orthorhombic ZnAs was studied in DFT-r2SCAN, where its ρ equals 6.00 g/cm³, its decomposition energy ΔEd (compound minus competing phases) equals 23 meV/atom and its cohesive energy equals 2.37 eV/atom.
Within DFT-r2SCAN, Li₃CaHf₈Zr₄N₁₆ [I4/mmm] is found to have a ρ of 9.46 g/cm³, a decomposition energy ΔEd (compound minus competing phases) of 65 meV/atom, a cohesive energy of 6.69 eV/atom and a density of states at the Fermi energy of 0.12 per eV per atom.
Within DFT-r2SCAN, ScTaO4 [I41md] is found to have a ρ of 6.76 g/cm³ and a cohesive energy of 7.34 eV/atom.
Within vdW-DF-cx, C-type Y₂O₃ (spin-unpolarized) is found to have a ρ of 5.08 g/cm³. Experimentally, Y2O3 (cubic, Ia-3) has a density of 5 g/cm³ (theoretical density, X-ray and pycnometer).
Within DFT-r2SCAN, Ca₂AuBi [P2₁/m] is found to have a ρ of 7.07 g/cm³, a decomposition energy ΔEd (compound minus competing phases) of 4 meV/atom and a cohesive energy of 3.44 eV/atom.
AuBr [P42/ncm] was studied in DFT-r2SCAN, where its ρ equals 7.85 g/cm³ and its cohesive energy equals 2.54 eV/atom. As measured, AuBr (phase not stated) has a cohesive energy of 494 kJ/mol (heats of formation). As measured, AuBr (tetragonal) has a density of 8.2 g/cm³ (298 K).
Within DFT-r2SCAN, Sr₄IrO₆ [R3̄c] is found to have a ρ of 6.51 g/cm³, a decomposition energy ΔEd (compound minus competing phases) of -22 meV/atom and a cohesive energy of 5.35 eV/atom.
BaNi₄F₁₂ [Im3̄] was studied in DFT-r2SCAN, where its ρ equals 4.42 g/cm³, its decomposition energy ΔEd (compound minus competing phases) equals 89 meV/atom, its cohesive energy equals 4.25 eV/atom and its density of states at the Fermi energy equals 0.17 per eV per atom.
BaSr₅O₆ [C2/m] was studied in DFT-r2SCAN, where its ρ equals 5.20 g/cm³, its decomposition energy ΔEd (compound minus competing phases) equals 16 meV/atom and its cohesive energy equals 5.26 eV/atom.
Pb₃Cu₂O₄ [P4/mnc] was studied in r2SCAN+U, where its ρ equals 7.85 g/cm³ and its decomposition energy ΔEd (compound minus competing phases) equals 46 meV/atom.
ordered K₃Ta₁.₅Nb₁.₅O₁₂B₂ [P6̄2m] was studied in DFT-r2SCAN, where its ρ equals 4.69 g/cm³ and its cohesive energy equals 6.34 eV/atom.
Ta₆GeSb [Pm3̄] was studied in DFT-r2SCAN, where its ρ equals 15.02 g/cm³, its decomposition energy ΔEd (compound minus competing phases) equals 79 meV/atom, its cohesive energy equals 6.94 eV/atom and its density of states at the Fermi energy equals 0.78 per eV per atom.